Simulation summary

At the PBEsol at r²SCAN's lattice level, a complex of substitutional Zr on the Al site and substitutional O on the N site in wurtzite AlN (P6_3mc) (charge -2, C1 symmetry, atom: the defect's O, with 3 Al and 1 Zr as neighbours) shows a largest wavenumber from the one-atom partial Hessian (rest of the lattice frozen) of 652 cm-1. At the RPBE//rev-vdW-DF2 level, dissociation of adsorbed AlCl2I into AlCl2* and I* on Al-terminated ZrAl3(110) (D0₂₃ structure) (remark: this method puts whole depositions too far uphill) shows a ΔE of reaction with adsorbates at infinite separation of -0.24 eV. According to transition-state theory with Eckart tunneling on r²SCAN-D4//ωB97X-D3(BJ), the gas-phase ligand exchange TaH3Cp2 + SiH3N(CH3)2 → TaH2(N(CH3)2)Cp2 + SiH4 (remark: not checked against measurements) has a log₁₀[k∞(100 °C)/(cm³ molec⁻¹ s⁻¹)] of -35.8, a log₁₀[k∞(200 °C)/(cm³ molec⁻¹ s⁻¹)] of -31.8, a log₁₀[k∞(300 °C)/(cm³ molec⁻¹ s⁻¹)] of -29.1 and a log₁₀[k∞(400 °C)/(cm³ molec⁻¹ s⁻¹)] of -27.2. According to HSE06, an O atom (bonded to 3 Zr at 2.04 to 2.21 Å; 2.0 Å from the defect's centre; 1.0 Å into the amorphous ZrO2 from the interface) at an O vacancy (charge +1; spin moment 1 μB; 1.8 Å into the amorphous ZrO2 from the interface) in a stack of amorphous ZrO2 on amorphous Al2O3 (remark: one small model of the interface) has a q_O (IAO, ground state) of -0.79 e. At the binary-encounter-Bethe (BEB) theory on G0W0 levels//ωB97X-D3(BJ) level, gaseous AlCl(OEt) (name: chloro(ethoxo)aluminium) (remark: not checked against measurements) shows an electron energy at the ionization cross section maximum of 71 eV. At the rev-vdW-DF2 level, the band of the umbrella of CH3 bonded to C (mixed with the wag of CH2 bonded to C and N; one mode per cell) at the reacting site after the step Ge-H* + Hf(NEtMe)4 → Ge-NEtMe* + HfH(NEtMe)3 on H-passivated Ge(100)-2×1 surface made up of H–Ge–Ge–H dimers (slab model with a cell area of 1.3 nm²) (remark: not checked against measurements; the product may have lower forms) shows an infrared intensity I⊥ (per cell, field perpendicular to the surface plane) of 7.2 km/mol. According to HSE06//r²SCAN+rVV10, initially adsorbate-free p(2×2) buckled-dimer Si0.5Ge0.5(100), bearing 4.9 adsorbed H atoms per nm² (in-plane supercell area: 1.23 nm2) (remark: one random arrangement of the alloy; r2SCAN+rVV10 missed its lab check on level shifts) has a vacuum potential energy step change from the unmodified surface, relative to the deep-slab potential of -0.19 eV. According to ωB97M-V/C-PCM//B3LYP-D4, Si–O bond breaking in Si(OH)3-OAl(OH)2(H2O) (a cluster representing aluminum silicate) via H3O⁺-assisted hydrolysis in water (3 additional explicit H₂O, etchant at 1 mol L⁻¹, associative reaction path) (remark: this method missed its lab check; the metal has fewer neighbors than in many solids, so may react far more easily than its film; the metal may hold too few waters; forms with a further bridge, which can be much lower, were left out) has a Gibbs free energy of activation ΔG‡ at 25 °C for the greatest climb from the reactants or any previously reached minimum of 81.3 kJ mol⁻¹ and a per-bond log10 TST rate (rate in s⁻¹) for 1 M etchant at T = 25 °C of -1.5. At the HSE06 level, substitutional Te on the O site in alpha-quartz SiO2 (P3_221) (charge +1, spin 1/2, about C1 symmetry, nucleus: O with 2 Si at 1.61 to 1.62 Å, 2.97 Å from the atom with the most spin) shows a ¹⁷O isotropic hyperfine coupling constant of -5.99 MHz, an electron–nuclear dipolar coupling constant T for ¹⁷O (A∥ = A_iso + 2T) of -2.08 MHz, an e²qQ/h for ¹⁷O of -5.54 MHz, a η of 0.10, a N↑ − N↓ in the atom's Voronoi cell of 0.015 electrons and a spin-up minus spin-down s occupation in the atom's PAW sphere of 0.001 electrons. According to ωB97M-V/SMD//B3LYP-D4, the SiO2 model cluster Si(OH)2F-OSi(OH)3 at the second intermediate of its silicon–oxygen bond cleavage by H3PO4 in aqueous medium (4 further explicit waters, etchant at 1 mol/L, associative path; at this point: adduct) has a Si-O Wiberg bond order (bond to the leaving group) of 0.29, an IAO atomic charge at the Si centre of 1.95 e and a q_IAO(leaving O) of -0.87 e. According to harmonic transition-state theory on optB88-vdW//rev-vdW-DF2, the reaction Rh(C2H4)2(acac)* → Rh(C2H4)(acac)* + C2H4* on Rh(111) precovered with 23.5 B per nm² (1.57 nm² cell, acac: acetylacetonate) (remark: the same calculation in rev-vdW-DF2 missed its lab check on clean surfaces' barriers; the layer has a lower arrangement that the search missed; the surface itself rearranges; the search may have missed a lower arrangement of the layer; may be too fast, as any rise to the separated fragments isn't counted) has a log10 of the probability of reaction per surface impingement from the gas at 300 °C of 0.0. According to LAK on r²SCAN geometries, an O atom (bonded to 1 In and 2 Zn; 2.71 Å from the defect) at an O vacancy holding one H (charge -1; as H on metal; the missing O was bonded to 3 In and 1 Ga; nearest metals In at 2.0 Å, Ga at 2.1 Å, In at 2.2 Å, In at 2.2 Å and Zn at 3.3 Å) in amorphous In-Ga-Zn oxide (In:Ga:Zn = 3:1:2) (remark: such values missed their lab check; a learned potential made the glass; it may ionize in a larger cell; metals trap two of the electrons, and in HSE06 such forms are almost never as stable as charge +1) has a C_Q (e²qQ/h) of ¹⁷O of 3.80 MHz. At the r2SCAN level, a complex of substitutional Sn on the Ga site and substitutional Mg on the Ga site in alpha-GaN (charge 0, atom: Sn with 4 N at 2.01 to 2.07 Å, part of the defect) shows a QTAIM atomic charge of Sn in the ground state of 1.99 e. According to LDA + Kubo-Greenwood on PBEsol geometries, randomly placed Ti atoms on Zr sites in ZrN (Fm-3m) (12.0 per 100 lattice sites, or 24% of the Zr sites, atoms at rest, averaged over directions) has a residual resistivity ρ0 of 4.7 μΩ-cm and a residual resistivity per unit defect concentration of 0.39 μΩ cm per % of sites. According to r²SCAN on HSE06 geometries, a substitutional Na atom in C (Fd-3m) (charge 0, spin 3/2, about Td symmetry, nucleus: Na with 12 C at 1.90 to 2.57 Å, part of the defect, 1.9 Å from the atom with the most spin) (remark: the isotropic part lacks core polarization) has a ²³Na Fermi contact term of -29.5 MHz and an axial component (A∥ − A_iso)/2 of the sodium-23 hyperfine tensor of 0.00 MHz. At the HSE06 level, substitutional Co on the Ti site in rutile TiO2 (total magnetic moment 1 μB for q = 0 and 2 μB for q = -1, metastable configuration at q = -1) (remark: the same atoms are lower as another defect; a lower electronic state was found; depends on the cell's size; the host also self-traps holes; such barriers missed their lab check, and real ones can be far lower) shows a classical hole trapping barrier from configuration-coordinate potential energy curves, defect charge -1 before capture of 0.03 eV and an activation barrier for capture of a hole at charge -1, Marcus model of 0.04 eV. At the RPBE on r²SCAN geometries level, solute Pt atoms in Nb4N3 (I4/mmm) (rich limits from the elemental reference phases or the onset of spontaneous vacancy formation, neglecting secondary compound phases) (remark: not checked against measurements) shows a Q_int (equilibrium, Nb-rich, from the most stable site) of 4.39 eV and a Q_int (equilibrium, N-rich, from the most stable site) of 5.76 eV. According to LAK on r²SCAN geometries, an O atom (bonded to 1 In and 3 Zn at 1.98 to 2.06 Å) in amorphous In-Zn-O with In:Zn = 1:3 (undefected host, quenched structure no. 7) (remark: such values missed their lab check; a learned potential made the glass; the sign means little, as η is near 1) has a C_Q (e²qQ/h) of ¹⁷O of 1.21 MHz. At the r²SCAN+rVV10 level, Au/Zn(0001) (single adatom) shows an adatom–surface-atom exchange energy of -0.520 eV. According to dielectric-dependent r²SCAN hybrid on r²SCAN geometries, Si-site Mg in the core of the 30° Si-core Shockley partial in SiC (F-43m) (Burgers vector 1/6⟨112⟩, line along ⟨110⟩, glide plane (111), core structure: glide set, with its core atoms paired along the line, one defect per 12.3 Å of line) (remark: the same calculation in r2SCAN missed its lab check in Si) has a defect–dislocation binding energy at midgap EF, q = 0 at the core and q = -1 in the bulk, positive for attraction of 2.51 eV. According to HSE06 on r²SCAN geometries, Ge on In's site at the P core of the 90° Shockley partial in InP (F-43m) (Burgers vector 1/6⟨112⟩, line along ⟨110⟩, glide plane (111), core structure: glide set, with the double-period reconstruction, one defect per 16.7 Å of line) (remark: not checked against measurements) has an equilibrium charge state q at the dislocation core for EF = E_VBM + Eg/2 of 1 e and an equilibrium charge state q in the bulk for EF = E_VBM + Eg/2 of 1 e. At the LDA on r²SCAN+rVV10 geometries level, an M-phase (P21/c) Hf0.5Zr0.5O2 (-111) film with 6 layers of metal ions and vacuum on both sides (Hf and Zr in alternate planes, bare, doped with 1 Ce for Hf per 44 Å² cell, dopants in the second cation layer) (remark: the same calculation in r2SCAN+rVV10 missed its lab check) shows a segregation energy of Ce from the film's middle, negative if favorable of -0.038 eV per Ce. At the r²SCAN+rVV10 with PBEsol's Born charges and ε∞ level, perovskite-type SrZrO3 in which hafnium replaces 4 of the zirconium atoms in 8 formula units (one stress-free quasi-random supercell, space group: P-1, pseudocubic axes: a ≤ b ≤ c, single domain, temperature: 0 K, strain: fixed) (remark: this method missed its lab check) shows a smallest eigenvalue of the static dielectric tensor of 28.2, a second-largest principal static dielectric constant of 31.8 and a maximum static dielectric eigenvalue ε_max of 32.0. At the PBEsol level, the band of the Mo-Cl stretch of Cl bonded to Mo (one mode per cell) at the reacting site after the step MoO2Cl2 → MoO2Cl* + Cl* on clean Cu(100) surface (slab model with a cell area of 1.0 nm²) (remark: the product may have lower forms) shows an average bond length for the stretching mode of 2.246 Å. According to transition-state theory with Eckart tunneling on ωB97M-V//ωB97X-D3(BJ), the gas-phase formation of SiH2F2 and AlH2F from SiHF3 and AlH3 via ligand exchange (remark: not checked against measurements; overstated, as the saddle lies below the reactants) has a log₁₀[k∞(100 °C)/(cm³ molec⁻¹ s⁻¹)] of -13.6, a log₁₀[k∞(200 °C)/(cm³ molec⁻¹ s⁻¹)] of -13.5, a log₁₀[k∞(300 °C)/(cm³ molec⁻¹ s⁻¹)] of -13.4 and a log₁₀[k∞(400 °C)/(cm³ molec⁻¹ s⁻¹)] of -13.3. According to optB86b-vdW on r²SCAN geometries, solute Rh atoms in Ta2N (P-31m) (rich limits from the elemental reference phases or the onset of spontaneous vacancy formation, neglecting secondary compound phases) (remark: not checked against measurements; a lower, disordered structure isn't counted; this route is in doubt) has a Q_int (equilibrium, Ta-rich, from the most stable site) of 4.53 eV and a Q_int (equilibrium, N-rich, from the most stable site) of 6.07 eV. According to r²SCAN on HSE06 geometries, a complex of substitutional N on the O site and substitutional Mg on the Al site in α-Al2O3 (charge +1, spin 1/2, about C1 symmetry, nucleus: O with 4 Al at 1.84 to 2.01 Å, 2.59 Å from the atom with the most spin) (remark: in a test radical the isotropic part was over 25% off the all-electron value) has a ¹⁷O isotropic hyperfine coupling constant of -13.6 MHz and an electron–nuclear dipolar coupling constant T for ¹⁷O (A∥ = A_iso + 2T) of -8.01 MHz. According to PBEsol ΔSCF on r²SCAN+rVV10 geometries, an O atom (bonded to 3 Al of the surface) of reacted H2O2 (split into H2O (on Al) and O (on Al)) on clean Al(111) surface (surface coverage 0.91 nm⁻²) (remark: not checked against measurements; other products may be lower) has a vacuum-referenced O 1s binding-energy shift ΔEb (adsorbate-free work function φ added) from O attached to H and O in gaseous H2O2 of -5.70 eV. According to rev-vdW-DF2, the band of the Mo-O stretch of O bonded to Mo and three Ti (mixed with the symmetric Ti-O stretch of O bonded to Mo and three Ti; one mode per cell) at the reacting site after the step O-H* + MoO2Cl2 → O-MoO2Cl* + HCl on O-terminated TiN(111) (a full O layer at the next N sites) with H on 1/3 of the O atoms (slab model with a cell area of 0.9 nm²) (remark: such values missed their lab check in r2SCAN+rVV10; an idealized termination; the product may have lower forms) has a harmonic wavenumber of 598 cm-1. At the r2SCAN level, Nb-substituted rutile GeO2 (P42/mnm) ([Nb] = 1.5×10²¹ cm⁻³, 4.17% of Ge sites) (periodic charge-neutral doping, pristine r2SCAN lattice constants, SOC not included) (remark: not checked against measurements) shows a calculated mean energy of the majority-spin Nb d level in the gap relative to the VBM of 2.41 eV, a calculated minimum energy of the spin-majority Nb d level in the band gap, measured from the valence band maximum of 2.40 eV, a calculated top of the majority-spin Nb d level in the gap above the valence band edge of 2.42 eV, an electron filling of the spin-majority Nb d-derived gap level of 100 % and a Nb character of the majority spin in-gap Nb d level of 79 %. According to ωB97M-V/C-PCM//B3LYP-D4, H3PO4-promoted Si–N hydrolysis of the silicon nitride model cluster Si(OH)3-NHSi(NH2)3 in water (3 additional explicit H₂O, etchant at 1 mol L⁻¹, associative reaction path) (remark: this method missed its lab check; in ωB97M-V/SMD it lies below a neighboring minimum, so is no barrier from that side) has a free energy of the hydrogen-transfer transition state TS2 with respect to the isolated reactants at 25 °C of 46.6 kJ mol⁻¹. At the PBEsol level, the band of the Mo-O stretch of O bonded to Mo (one mode per cell) at the reacting site after the step O-H* + MoO2Cl2 → O-MoO2Cl* + HCl on hydroxylated monoclinic ZrO2(001), with 7.5 bridging OH per nm² (1.1 nm² cell) (remark: such values missed their lab check in r2SCAN+rVV10; the product may have lower forms) shows a harmonic wavenumber of 977 cm-1.